First-principles data

When Tl2CdSnTe4 (#121) is calculated with r2SCAN+rVV10, averaged at 300 K, the avg. m_h* is 0.41 mₑ.
When DyTaO4 (#13) is calculated with r2SCAN, averaged at 300 K, the avg. m_h* is 2.24 mₑ.
When MgGa2S4 (#82) is calculated with r2SCAN+rVV10, averaged at 300 K, the avg. m_h* is 1.49 mₑ.
We ran r2SCAN+rVV10, averaged at 300 K on Sr2BN2I (#187) and found that its avg. m_h* is 6.34 mₑ.